Calculated properties

formula  space group  case  functional  result
ordered Hf0.5Zr0.5O2  R-3m  -  r2SCAN  m_e* 0.96 m_e
Y2GaAlN4  P3m1  -  SevenNet-l3i5 (machine-learned potential)  enthalpy of formation -1.03 eV per atom
ordered Na0.5Li0.5Ta0.5Nb0.5O3  R3  +1.5% biaxial strain in the (11-20) plane  revPBE  volume 12.3 Å³ per atom
CoH3Ru  Cmcm  -  MACE-MPA-0 (machine-learned potential)  volume 6.8 Å³ per atom